First-principles data

Task: estimate the HSE06 on r2SCAN+rVV10 geometries result for N-doped 180° (010) domain wall (N on the O site) in the polar orthorhombic Pca2_1 phase of HfO2 (with the tetragonal pattern reversed and the polar layers in register, which is locally Pbca, at +1% biaxial strain across the polar axis, charge -1, defect at (0.25, 0.75, 0.25) of the non-polar parent's cell, 3-fold O site, one defect per 53 Å² of wall, wall moving with oxygen crossing the cation plane) (remark: not checked against measurements; uncorrected for its images' field, which can attract the wall).
Answer: ΔE‡ of the domain-wall step through the defect, easier direction 0.964 eV, barrier to the wall stepping through the defect in the less favorable direction 1.033 eV, largest overall uphill energy for the domain wall to get past the defect, easier of the two directions 1.049 eV and overall activation energy for the domain wall to cross the defect, harder direction 1.091 eV

Q: What does transition-state theory on r2SCAN+rVV10 give for a single copper adatom on a pseudomorphic zinc monolayer on copper (100) (remark: not checked against measurements; the added element's arrangement is assumed; only a scale, as the barrier is under 3 kT)?
A: The jump rate per path along the easiest diffusion direction at 250 °C is 1.9e+11 s⁻¹ and the jump rate per path along the easiest diffusion direction at 400 °C is 3.7e+11 s⁻¹.

Q: What does r2SCAN+rVV10 give for the etch step (*O)3Si(SH) + H2O(g) → (*O)3Si(OH) + H2S(g) (H2O replacing SH) on α-cristobalite SiO2(101) with 4.9 single silanols per nm² (1.63 nm² cell) (remark: so low a frequency is only rough)?
A: The ν_imag(TS) (lower bound) is 189 cm^-1.

Q: What does LAK on r2SCAN geometries give for 4H-SiC (P63mc) with a substitutional Al concentration of 3.0×10²¹/cm³ (6.25% of Si lattice sites) (periodic array of neutral dopants, site beside 4 C (hexagonal), at the undoped r2SCAN lattice, site symmetry 3m, no spin-orbit coupling) (remark: not checked against measurements; another form is close in energy, and other methods may prefer it)?
A: The doping-induced shift of the lowest VBM-derived level is -0.368 eV, the VBM spectral weight (lowest split component) is 21 %, the doping-induced shift of the second-lowest VBM-derived level is 0.228 eV and the spectral weight w of the second-lowest-lying state split from the VB edge is 77 %.

Task: estimate the optB88-vdW//rev-vdW-DF2 result for adsorbed AlClF2 on the Al-terminated γ-TiAl(110) surface (remark: the same calculation in rev-vdW-DF2 missed its lab check).
Answer: energy of adsorption (negative = exothermic) -2.24 eV and formation energy referenced to solid Al and gas-phase HCl, HF and H2 -6.05 eV

Task: estimate the r2SCAN+rVV10 result for a Hf atom (in C11H24HfN3; bonded to 3 N and 5 C, and to O of the surface) of reacted HfCp(NMe2)3 (turned into C11H24HfN3 (with H from the slab, on O)) on hydroxylated (001) surface of anatase TiO2 with 4.7 terminal OH groups per nm² (coverage 0.78 per nm²) (remark: the real surface's full reconstruction is left out; other products may be lower).
Answer: min. Hf-N bond distance 2.01 Å, longest Hf–N bond 2.45 Å, min. Hf-C bond distance 2.49 Å, longest Hf–C bond 2.52 Å, interatomic distance of the Hf-O bond (adsorbate to substrate) 2.33 Å and vertical position with respect to the top non-H surface atom prior to adsorption 2.5 Å

Q: What does r2SCAN+rVV10 give for a rearranged form of bare C54-TiSi2(001), after adsorbing 0.6 H per nm² (1.57 nm² cell)?
A: The work function (WF) is 4.44 eV and the ΔΦ relative to the unmodified surface is -0.06 eV.

Task: estimate the DFT-HSE06 result for interstitial Rh in alpha-Al2O3 (net spin 0 μB at charge +3 and 1 μB at charge +2, in a metastable form at charge +3).
Answer: configuration coordinate displacement ΔQ for the +3/+2 transition 1.47 amu^½ Å and maximum ionic displacement between the +3 and +2 charge states 0.18 Å